| Compound | Symmetry | Case | Functional | Remark | Theoretical electronic band gap [eV] | measured |
|---|---|---|---|---|---|---|
| orthorhombic UWC₂ | Pnma, No. 62 | (001) slab, 5.5 Å thick film | HSE06 | - | 0.00 | - |
| rhombohedral ScHfP₂ | R-3m, No. 166 | - | HSE12s | - | 0.00 | - |
| hexagonal ordered Zn₀.₇₅Hg₀.₂₅S | P6₃mc, No. 186 | - | HSE12s | - | 2.55 | - |
| rhombohedral TaCoNiSi₃ | R3m, No. 160 | (11-20) slab, 7.7 Å thick film | HSE12s | - | 0.00 | - |
| monoclinic Mo₂Sn₃Te₁₀ | C2/m, No. 12 | - | HSE06 | - | 0.00 | - |
| orthorhombic ordered In₀.₆Ga₀.₄P₀.₂As₀.₈ | Imm2, No. 44 | - | GAM | - | 0.19 | - |
| NaFeGe2O6 | C2/c | - | HSE06 | not the ground state | 3.92 | - |
| Cu3Au-type PdCu₃ | - | (311) slab, 6.6 Å thick film | HISS | - | 0.00 | bulk PdCu3 (Fm-3m): band gap 0 eV (a metal, no gap) |
| rhombohedral Ni₃Sn₄ | R-3m, No. 166 | (0001) slab, 8.7 Å thick film | PBEsol | - | 0.00 | bulk Ni3Sn4 (C2/m): band gap 0 eV (metallic, no gap) |
| BiSF | Pnma | sheet, 3 layers | HISS+SOC | - | 2.44 | - |
| VS2 | P42/mnm | - | HSE06 | - | 0.00 | - |
| monoclinic LaCoAl | P2₁/c, No. 14 | (001) slab, 10.1 Å thick film | HSE12 | - | 0.00 | - |